Computed values

[rev-vdW-DF2] 5-layer MoSe2 in the AbA–BcB–CaC–AbA–CaC stacking order (bottom to top), bottom-up stacking notation, uppercase anions (remark: not checked against measurements): valence band edge referenced to the upper vacuum level = -5.211 eV, E_C − E_vac,top = -4.332 eV
[rev-vdW-DF2] an antiparallel bilayer of MgBr2 on ZrSe2 in AbC BaC stacking, sites lettered from the bottom, anions in capitals, strained to a common lattice (remark: not checked against measurements): valence band edge referenced to the upper vacuum level = -5.712 eV, E_C − E_vac,top = -5.231 eV
[HSE06 on r²SCAN+rVV10 geometries] a bilayer of α-In2Se3-type In2S3 (fourfold side down) on α-In2Se3-type In2S3 (fourfold side up) in AcBbA BcCaB stacking, at -2% biaxial strain, sites lettered from the bottom, anions in capitals (remark: not checked against measurements; a layer's own planes slip at some shifts, so it may keep its form only by symmetry): E_v relative to the top-surface vacuum level (maximum at k = 0.12 × ΓM from Γ) = -7.622 eV, layer-projected weight of the valence band maximum (VBM) on layer 1 from the bottom = 100 %, layer-projected weight of the valence band maximum (VBM) on layer 2 from the bottom = 0.00 %, E_C(Γ) − E_vac,top = -5.734 eV, fraction of the CBM state localized on layer 1 from the bottom = 48 %, fraction of the CBM state localized on layer 2 from the bottom = 52 %
[rev-vdW-DF2 with spin-orbit coupling] bilayer of H-WSeTe (Te-W-Se from the bottom) on H-WSeTe (Se-W-Te from the bottom) in AbA CbC stacking, bottom-up stacking notation, uppercase anions (remark: not checked against measurements): energy of the valence band top at K measured from the vacuum level above = -5.267 eV, layer-projected weight of the valence band maximum (VBM) on layer 1 from the bottom = 50 %, layer-projected weight of the valence band maximum (VBM) on layer 2 from the bottom = 50 %, E_C − E_vac,top at 0.58 of the Γ→K path = -4.247 eV, fraction of the CBM state localized on layer 1 from the bottom = 50 %, fraction of the CBM state localized on layer 2 from the bottom = 50 %
[HSE06 on r²SCAN+rVV10 geometries] bilayer of α-In2Se3-type Al2Se3 (fourfold side down) in AbBcA BcCaB stacking, bottom-up stacking notation, uppercase anions (remark: not checked against measurements): E_v relative to the top-surface vacuum level (maximum at k = 0.24 × ΓM from Γ) = -7.110 eV, layer-projected weight of the valence band maximum (VBM) on layer 1 from the bottom = 0.00 %, layer-projected weight of the valence band maximum (VBM) on layer 2 from the bottom = 100 %, energy of the conduction band bottom at M with the top-side vacuum level set to zero = -6.652 eV, fraction of the CBM state localized on layer 1 from the bottom = 99 %, fraction of the CBM state localized on layer 2 from the bottom = 1 %
[PBEsol with spin-orbit coupling] monolayer NbOCl2 in the NbOI2 structure, -2% uniaxial strain along the metal-oxygen chain axis, other axis clamped, relaxed from a polar start (remark: not checked against measurements; it has no polar well): energy of the valence band top at S measured from the vacuum level above = -5.978 eV, E_C(Γ) − E_vac,top = -5.294 eV
[optB86b-vdW] a 6-layer stack of MoS2 in AbA BcB CaC AbA CaC BcB stacking, sites lettered from the bottom, anions in capitals (remark: not checked against measurements): valence band edge referenced to the upper vacuum level = -5.413 eV, E_C − E_vac,top = -4.485 eV
[HSE06 on r²SCAN+rVV10 geometries] a bilayer of MoSiGeN4 (N-Ge-N-Mo-N-Si-N from the bottom) on WSi2N4 in AbBcBbA BaAcAaB stacking, sites lettered from the bottom, anions in capitals, strained to a common lattice (remark: not checked against measurements): energy of the valence band top at the Gamma point measured from the vacuum level above = -4.809 eV, layer-projected weight of the valence band maximum (VBM) on layer 1 from the bottom = 99 %, layer-projected weight of the valence band maximum (VBM) on layer 2 from the bottom = 1 %, vacuum-aligned CBM at K (top-side vacuum reference) = -3.635 eV, fraction of the CBM state localized on layer 1 from the bottom = 0.00 %, fraction of the CBM state localized on layer 2 from the bottom = 100 %
[rev-vdW-DF2 with spin-orbit coupling] van der Waals heterobilayer of ZnBr2 (CdI2 structure) on HfSe2, antiparallel, in AbC AcB stacking, stacking written from the bottom layer up, anion sites capitalized, lattice mismatch fully accommodated by strain (remark: not checked against measurements): energy of the valence band top at the Gamma point measured from the vacuum level above = -5.374 eV, layer-projected weight of the valence band maximum (VBM) on layer 1 from the bottom = 100 %, layer-projected weight of the valence band maximum (VBM) on layer 2 from the bottom = 0.00 %, energy of the conduction band bottom at M with the top-side vacuum level set to zero = -5.045 eV, fraction of the CBM state localized on layer 1 from the bottom = 100 %, fraction of the CBM state localized on layer 2 from the bottom = 0.00 %
[optB86b-vdW] bilayer Ga2Te3 in the α-In2Se3 structure with oppositely polarized layers (tetrahedral sides inward, AcBbA BcCaB stacking), bottom-up stacking notation, uppercase anions (remark: not checked against measurements; rough, as the gap is nearly or fully closed; a layer's own planes slip at some shifts, so it may keep its form only by symmetry): valence band edge referenced to the upper vacuum level = -5.223 eV, E_C − E_vac,top = -5.139 eV
[PBEsol with spin-orbit coupling] 2D TaOClBr of NbOI2 type with alternating Cl–Br bridge order and metal pairing across Cl, after relaxation of an initially polar structure (remark: not checked against measurements; it has no polar well): energy of the valence band top at S measured from the vacuum level above = -5.578 eV, vacuum-aligned CBM at Y (top-side vacuum reference) = -4.778 eV
[optB86b-vdW] bilayer of BiTeI (I-Bi-Te from the bottom) on BiTeI (Te-Bi-I from the bottom) in AbC BcA stacking, bottom-up stacking notation, uppercase anions (remark: not checked against measurements): valence band edge referenced to the upper vacuum level = -5.638 eV, E_C − E_vac,top = -4.203 eV
[rev-vdW-DF2 with spin-orbit coupling] monolayer H-WTe2 on a polar monolayer of CuInP2S6, √3×√3 on 1×1 cells, rotated by 30°, the polar layer strained to fit, the polar layer's dipole away from H-WTe2, which lies on its side without the Cu (remark: not checked against measurements; rough, as the gap is nearly or fully closed): E_VBM referred to the vacuum level above, at Γ after zone folding into the supercell BZ = -4.684 eV, layer-projected weight of the valence band maximum (VBM) on layer 1 from the bottom = 26 %, layer-projected weight of the valence band maximum (VBM) on layer 2 from the bottom = 74 %, energy of the conduction band bottom at the supercell zone center relative to the top-side vacuum = -4.565 eV, fraction of the CBM state localized on layer 1 from the bottom = 63 %, fraction of the CBM state localized on layer 2 from the bottom = 37 %
[rev-vdW-DF2] ML SnSe2/ML In2Te3 vdW heterostructure (In2Te3 in the polar α-In2Se3 phase), √3×√3 polar layer rotated 30° and strained to the 2×2 SnSe2 lattice, with its polarization and tetrahedrally coordinated side toward the overlayer (remark: not checked against measurements; rough, as the gap is nearly or fully closed): valence band edge referenced to the upper vacuum level = -5.442 eV, E_C − E_vac,top = -5.530 eV
[optB86b-vdW] bilayer of PtSSe (Se-Pt-S from the bottom) on H-MoTe2 in AbA BcA stacking, stacking written from the bottom layer up, anion sites capitalized, lattice mismatch fully accommodated by strain (remark: not checked against measurements): valence band edge referenced to the upper vacuum level = -6.051 eV, E_C − E_vac,top = -5.025 eV
[optB86b-vdW] SnSSe (S/Sn/Se, bottom to top) atop monolayer HfSe2, AbC AcB stacking, stacking written from the bottom layer up, anion sites capitalized, lattice mismatch fully accommodated by strain (remark: not checked against measurements; rough, as the gap is nearly or fully closed): valence band edge referenced to the upper vacuum level = -5.353 eV, E_C − E_vac,top = -5.256 eV
[r²SCAN+rVV10] bilayer GaSe-type Ga2SeTe, AbbA CbbC stacking, top layer flipped relative to the bottom one so that Te faces Te, top layer Te-Ga-Ga-Se from the bottom, bottom-up stacking notation, uppercase anions (remark: not checked against measurements): VBM relative to the vacuum level above (at 0.19 of the way from Γ to K) = -5.642 eV, layer-projected weight of the valence band maximum (VBM) on layer 1 from the bottom = 50 %, layer-projected weight of the valence band maximum (VBM) on layer 2 from the bottom = 50 %, E_C(Γ) − E_vac,top = -4.119 eV, fraction of the CBM state localized on layer 1 from the bottom = 50 %, fraction of the CBM state localized on layer 2 from the bottom = 50 %
[optB86b-vdW] a bilayer of HfSSe (Se-Hf-S from the bottom) on SnS2 in AbC BaC stacking, sites lettered from the bottom, anions in capitals, strained to a common lattice (remark: not checked against measurements): valence band edge referenced to the upper vacuum level = -5.888 eV, E_C − E_vac,top = -5.421 eV
[rev-vdW-DF2] bilayer of WSiGeN4 (N-Ge-N-W-N-Si-N from the bottom) on WSiGeN4 (N-Si-N-W-N-Ge-N from the bottom) in AbBcBbA CbBaBbC stacking, bottom-up stacking notation, uppercase anions (remark: not checked against measurements): valence band edge referenced to the upper vacuum level = -5.109 eV, E_C − E_vac,top = -3.544 eV
[DFT (r2SCAN)] one-layer CuYP2S6 sheet adopting the CuInP2S6 structure, dipole-up state, relaxation started from a polar geometry (remark: not checked against measurements; another form is lower than the polar one): valence band edge referenced to the upper vacuum level = -6.199 eV, E_C − E_vac,top = -3.873 eV
[optB86b-vdW] bilayer of GaSe-type Ga2SSe (S-Ga-Ga-Se from the bottom) on SnS2 in AbC BccB stacking, stacking written from the bottom layer up, anion sites capitalized, lattice mismatch fully accommodated by strain (remark: not checked against measurements): valence band edge referenced to the upper vacuum level = -5.972 eV, E_C − E_vac,top = -5.119 eV
[rev-vdW-DF2 with spin-orbit coupling] ZrSSe (S-Zr-Se from the bottom) on GaSe bilayer in AbbA CaB stacking, stacking written from the bottom layer up, anion sites capitalized, lattice mismatch fully accommodated by strain (remark: not checked against measurements): VBM relative to the vacuum level above (at 0.14 of the way from Γ to K) = -5.951 eV, layer-projected weight of the valence band maximum (VBM) on layer 1 from the bottom = 85 %, layer-projected weight of the valence band maximum (VBM) on layer 2 from the bottom = 15 %, energy of the conduction band bottom at M with the top-side vacuum level set to zero = -5.364 eV, fraction of the CBM state localized on layer 1 from the bottom = 1 %, fraction of the CBM state localized on layer 2 from the bottom = 99 %
[DFT-LDA] bilayer of GaSe-type GaInTe2 (Te-Ga-In-Te from the bottom) in AbbA CbbC stacking, bottom-up stacking notation, uppercase anions (remark: not checked against measurements): valence band edge referenced to the upper vacuum level = -5.152 eV, E_C − E_vac,top = -4.374 eV
[rev-vdW-DF2] a bilayer of SnSSe (Se-Sn-S from the bottom) on PtSe2 in AbC BcA stacking, sites lettered from the bottom, anions in capitals, strained to a common lattice (remark: not checked against measurements): valence band edge referenced to the upper vacuum level = -6.030 eV, E_C − E_vac,top = -5.612 eV